[r2SCAN meta-GGA] TiVWFe7Co2 in Cm (remark: doubtful: it includes the strain energy of another functional's geometry): TiVWCo₉–TiVWFe₉ mixing energy (R3m endmembers as reference) = -19.25 meV per atom